First-principles data

Calculations on the iron–thallium neutral-atom pair in isolation (lowest electronic state found, spin-unrestricted) with scalar-relativistic r2SCAN yield a ⟨S**2⟩ at r = 2.4 Å of 4.15.
Calculations on an O atom (bonded to 1 In and 3 Zn; 2.64 Å from the defect) at an O vacancy (charge 0; the missing O was bonded to 1 Ga and 3 Zn; nearest metals Zn at 1.4 Å, Zn at 1.6 Å, Zn at 2.0 Å, Ga at 2.5 Å and Zn at 2.9 Å) in amorphous InGaZnO_x (In/Ga/Zn molar ratio 1/3/6) with LAK on r2SCAN geometries (remark: such values missed their lab check; a learned potential made the glass; the sign means little, as η is near 1) yield a C_Q (e²qQ/h) of ¹⁷O of 1.09 MHz.
With one-shot HSE06 on r2SCAN+rVV10 orbitals and geometries, we obtain for a substrate-free Hf0.5Zr0.5O2 film with a thickness of 8 cation layers, cut parallel to the (011) plane of the polar Pca21 crystal (polar axis c, Hf and Zr in alternate planes, with 3 H2O taken up on each face per 37 Å² cell) (remark: the same calculation in r2SCAN+rVV10 missed its lab check; includes the effect of the field from its faces' net charge; rough, as the bare film leaves this phase) a ΔE_ads per H2O vs. the bare slab (exothermic if negative) of -0.919 eV.
Calculations on an isolated pair of neutral Ne and Cr atoms (lowest electronic state found, the interaction energy over the bare nuclei's repulsion) with scalar-relativistic r2SCAN (remark: not checked against measurements) yield a screening function Φ(R = 1.5 Å) of 0.00230, a screening function Φ(R = 1.6 Å) of 0.00167, a screening function Φ(R = 1.8 Å) of 0.000833, a screening function Φ(R = 2 Å) of 0.000444, a screening function Φ(R = 2.2 Å) of 0.000251 and a screening function Φ(R = 2.4 Å) of 0.000147.
Calculations on Ba on Sn's site in rutile SnO2 [P42/mnm] with r2SCAN with HSE06 band edges yield an upper limit of the stable charge-state range of 2 e and a lowest stable net charge of -2 e.
With r2SCAN+rVV10, we obtain for the band of the antisymmetric N-H stretch of hydrogen-bonded NH2 bonded to Si (one mode per cell) at the reacting site before the step N-MoF5* + NH3 → N-MoF4(NH2)* + HF (earlier: MoF6 binds at N-H and loses F as HF; one surface proton had also moved) on β-Si3N4(0001) functionalized with NH2 at 6.0/nm² and NH at 6.0/nm² (1.5 nm² cell) an average interatomic distance in the bonds that stretch of 1.013 Å, a Cartesian force constant of the bonded pair projected onto the bond axis of 41.2 eV/Å² and a length of the H···N hydrogen bond of 2.18 Å.
With PBE0-D3(BJ)//ωB97X-D3(BJ), we obtain for the gas-phase dissociative electron attachment e⁻ + PbF2 → PbF⁻ + F (remark: not checked against measurements) a thermodynamic energy threshold E_thr at 0 K of 3.33 eV.
Calculations on the surface reaction cyclo[C(CH2CH3)(O)CCCHCH](ads) → cyclo[C(CH2CH3)(O)CCCCH](ads) + H(ads) on Ru(10-15) with harmonic transition-state theory on optB88-vdW//rev-vdW-DF2 (remark: the same calculation in rev-vdW-DF2 missed its lab check on barriers) yield a lg(k_fwd/s⁻¹) at 200 °C of 5.7, a lg(k_fwd/s⁻¹) at 300 °C of 7.1, a lg(k_fwd/s⁻¹) at 400 °C of 8.0 and a lg(k_rev/s⁻¹) at 300 °C, site-normalised, unit coverages of 6.8.
With PBE0-D3(BJ)/SMD//B3LYP-D4, we obtain for the reaction in which HF, acting with the H3O⁺ cation, splits the Al–O bond of Al(OH)2(H2O)–OSi(OH)3 (a cluster model of aluminum silicate) in water (3 further explicit waters, etchant at 1 mol/L, its parts already together, a path on which the metal first binds the new group) (remark: this method missed its lab check; the change with temperature is unreliable; the metal has fewer neighbors than in many solids, so may react far more easily than its film; the metal may hold too few waters; ωB97M-V's barriers on metals are below measured ones; forms with a further bridge, which can be much lower, were left out) a log10 of the reaction rate per bond in 1/s from the Eyring equation at 80 °C with the preassociated etchant complex at 1 M of 3.2.
With DFT-r2SCAN, we obtain for the asymmetric 21.8° grain boundary (1 -5 3)/(1 -17 5) (Σ21) in CsCl-type IrAl (remark: not checked against measurements) a grain boundary energy per unit area of 1.64 J m⁻².
Calculations on gaseous Co(CO)4 (name: tetracarbonylcobalt) with ωB97M-V//ωB97X-D3(BJ) yield a Co 3d weight in the hole orbital created by vertical ionization of 64 %, a C 2p weight in the hole orbital created by vertical ionization of 18 %, an O 2p weight in the hole orbital created by vertical ionization of 12 % and a root-mean-square (RMS) radius of the orbital from which the electron is removed in vertical ionization of 1.4 Å.
Calculations on trisilylamine adsorbed on Si0.5Ge0.5(100)-(2×1), with one H on each dimer atom (coverage 0.82 per nm², intact) with RPBE-D3//r2SCAN+rVV10 (remark: not checked against measurements; one random arrangement of the alloy) yield an adsorption energy (negative if bound) of -0.43 eV.
With r2SCAN with semicore states, we obtain for an O atom (bonded to 2 Ga and 1 Zn at 1.85 to 2.11 Å) in amorphous InGaZnO4 (defect-free, quenched sample 3) (remark: such values missed their lab check; a learned potential made the glass) a C_Q (e²qQ/h) of ¹⁷O of 4.95 MHz.
With rev-vdW-DF2, we obtain for CH3CO* → CH3* + CO* on Mo(110) a carbon–carbon distance in the transition structure (bond being broken) of 2.18 Å, an imaginary frequency of the transition state (magnitude, rigid slab) of 445 cm-1, a net QTAIM charge on the adsorbate in the transition state of -1.27 e and an E_ZPE(TS) − E_ZPE(IS) of -0.10 eV.
Calculations on a 5-layer stack of WS2 in AbA BcB CbC BaB AbA stacking (sites lettered from the bottom, anions in capitals) with DFT (LDA) (remark: not checked against measurements) yield a cell parameter a (kept at the isolated-layer value) of 3.131 Å, a ΔV (top vacuum − bottom vacuum) of -158.7 mV and an out-of-plane polarization P_2D (positive upward) of -1.405 pC/m.
With r2SCAN ΔSCF on r2SCAN+rVV10 geometries, we obtain for a surface O atom (bonded to 3 Zr, and to C of the adsorbate; 0.9 Å below the adsorbate-free surface's top heavy atom) beside intact adsorbed HCOOH on hydroxylated monoclinic ZrO2(-111) surface (4.5 bridging OH/nm²) (coverage 0.75 per nm²) (remark: its lab check passed, but had no case like this; at best metastable, as a reacted form is lower; a bond of the surface opens) an E_B(O 1s) (adsorbate-free surface E_vac = 0, calibrated to one experimental line) of 536.21 eV, an O 1s binding energy shift relative to the substrate peak of 1.55 eV, an initial-state contribution to the O 1s core-level shift relative to the substrate peak of 0.99 eV and an O 1s XPS shift due to final-state effects, measured from the substrate's own peak of 0.56 eV.
With HSE06 + Boltzmann transport with a constant relaxation time, we obtain for ScNiSn [No. 62] (r2SCAN structure, axes b < a < c) (remark: the same calculation in r2SCAN missed its lab check on Hall coefficients for a constant mean free path; so anisotropic that a polycrystal's value can lie far from the mean) an ordinary low-field Hall coefficient R_H for B ∥ a at 295 K (negative for electrons) of 7.27 ×10⁻¹⁰ m³/C, an ordinary Hall coefficient R_0 at 295 K in a weak field parallel to b (negative for electron-like carriers) of 0.688 ×10⁻¹⁰ m³/C, a 295 K low-field ordinary Hall coefficient (B along c, electrons negative, holes positive) of 2.41 ×10⁻¹⁰ m³/C and a directionally averaged low-field Hall coefficient R_0 at T = 295 K of 3.45 ×10⁻¹⁰ m³/C.
With DFT-PBEsol, we obtain for (La, Al) co-substituted perovskite SrTiO3 (6 La on Sr sites and 6 Al on Ti sites per 8 formula units) (one quasi-random cell, stress-free, space group Ama2, pseudocubic axes a ≤ b ≤ c) (remark: the same calculation in PBEsol on the r2SCAN+rVV10 structure missed its lab check) an optical dielectric constant ε_opt (E ∥ a) of 5.02, a relative permittivity at optical frequencies for E ∥ b of 5.00 and an ε_∞ along c of 5.00.
With DFT-PBEsol, we obtain for boron interstitial migration in disilicon dinitride oxide [No. 36] (path: the lowest for long-range travel within one plane, charge -1) (remark: not checked against measurements) an activation barrier for hopping of 3.19 eV, a migration volume (positive if pressure raises the barrier) of -2.1 Å^3, a dE_m/dε for in-plane biaxial strain, (001) plane (ε > 0 in tension) of 123 meV/% and a strain sensitivity of the diffusion (migration) barrier, ∂E_m/∂ε, uniaxial stress along [100], tension positive of 43 meV/%.
Calculations on the aqueous [Cd(NH2OH)2(H2O)5]²⁺ ion (distorted pentagonal bipyramidal, singlet, ligand bound by 1 O on N and 1 amine N, protonated at O on N and amine N; ligand, in any protonation state: hydroxylamine) with B3LYP-D4/C-PCM with no outer waters yield an O–H bond length for the most positively charged H of 0.971 Å, a vibrational zero-point energy of 543.7 kJ/mol and a coordination number of the Cd center of 7.
With DFT-PBEsol, we obtain for Al0.75Sc0.25N (wurtzite), Zr content 12.5% of cation sites, compensating cation vacancies 4.17% of cation sites (stress-free, one quasi-random Al28Sc12Zr6N48 cell) (remark: not checked against measurements) an a of 3.344 Å and a cell parameter c of 4.811 Å.
With ωB97M-V//ωB97X-D3(BJ), we obtain for gaseous SnCl (name: tin monochloride) a Sn 5p weight in the hole orbital created by vertical ionization of 88 %, a Cl 3p weight in the hole orbital created by vertical ionization of 8 %, an ionized-orbital character not attributable to occupied free-atom shells (vertical ionization) of 4 % and a root-mean-square (RMS) radius of the orbital from which the electron is removed in vertical ionization of 1.9 Å.
With PBE0-D3(BJ)/SMD//B3LYP-D4, we obtain for the aqueous cleavage of the Si-N bond of Si(NH2)2F-NHSiH3 (a cluster model of silicon nitride) by H2O2 (keeping its O-O bond) (3 further explicit waters, etchant at 1 mol/L, associative path) (remark: this method missed its lab check; probably overstates the barrier, as another protonated group would leave first; ωB97M-V's Si-N barriers are far below those from measured etch rates) a ΔG‡ at 25 °C (maximum rise in G from the reactants or any prior minimum) of 50.2 kJ/mol and a per-bond log10 TST rate (rate in s⁻¹) for 1 M etchant at T = 25 °C of 4.0.
Calculations on isolated Sb atom on suspended pristine graphene with HSE06+rVV10 on r2SCAN+rVV10 geometries (remark: the same calculation in r2SCAN+rVV10 missed its lab check) yield an E_sheet + E_free atom − E_sheet+atom at the most stable site of 0.19 eV and an energy at the top of the pass-through barrier, relative to the atom far from the sheet of 11.75 eV.
With ωB97M-V//ωB97X-D3(BJ), we obtain for the gas-phase dissociation SiH2MeCl⁺ → SiHMeCl⁺ + H (remark: not checked against measurements) a dissociation energy at 0 K of 0.60 eV.
Calculations on the iron–iridium neutral-atom pair in isolation (lowest electronic state found, head-on collision, by centre-of-mass energy) with scalar-relativistic ωB97M-V (remark: not checked against measurements) yield an internuclear separation at closest approach for E = 300 eV of 0.854 Å, an internuclear separation at closest approach for E = 1000 eV of 0.646 Å and an internuclear separation at closest approach for E = 3000 eV of 0.4691 Å.
With ωB97M-V/SMD//B3LYP-D4 with 12 explicit outer waters, we obtain for the reaction [Fe(NH3)(H2O)5]³⁺ + NH3 ⇌ [Fe(NH3)2(H2O)4]³⁺ + H2O in aqueous solution (remark: this method missed its lab check; the method's mean absolute error on like measurements is 1.8 log units) a log₁₀ K_bind (25 °C) of 4.6 and a standard reaction free energy ΔG° at 25 °C of -26.0 kJ/mol.
With RPBE + a wind-force scattering model, we obtain for the migration of a lattice Pd atom into a neighboring V_Pd site in palladium silicide [No. 189] (2.97 Å jump with fractional vector 0.26, -0.26, 0, from the 3f Pd site to an equivalent one) (remark: the same calculation in r2SCAN missed its lab check; the crystal distorts easily, so it may depend on the cell; may depend on the cell's size; its sign is often wrong in transition metals) a wind effective valence times resistivity, K, with the current parallel to the atomic jump (negative sign for a wind force along the electron flow) of -144 uOhm cm.
With DFT (LDA), we obtain for AlN (wurtzite), Hf content 18.8% of cation sites, compensating cation vacancies 6.25% of cation sites (stress-free, one quasi-random Al36Hf9N48 cell) a static dielectric constant in the c-plane, strain-clamped of 9.37 and an ε_zz (static, z ∥ c) at constant strain of 16.20.
With DFT-PBEsol, we obtain for Gd-doped antipolar orthorhombic Pbca ZrO2 with 6.25% Gd on the cation sites and 1.56% charge-compensating O vacancies on the O sites (clamped to the polar phase's (001) plane at -1% biaxial strain, in its own lowest orientation, one quasi-random Zr30Gd2O63 cell) (remark: not checked against measurements) a min(a_pc, b_pc, c_pc) of 5.026 Å, a second-longest pseudocubic lattice parameter of 5.129 Å and a longest pseudocubic lattice parameter of 5.210 Å.
Calculations on the gas-phase reaction TaCl4(Me-amd) → TaCl3(Me-amd) + Cl (Me-amd: N,N'-dimethylacetamidinato) with PBE0-D3(BJ) yield an enthalpy of bond dissociation at 298 K of 376.1 kJ/mol and an entropy of reaction at 298 K and 1 bar of 138 J/(mol K).
With optB88-vdW//rev-vdW-DF2, we obtain for an adlayer of OH on the Al termination of Al3Ti(110) (1.4 nm² cell) (remark: not checked against measurements) a ΔE_f per adsorbate at 0.7 nm^-2 vs. H2O(g) and H2(g), mean of -1.36 eV.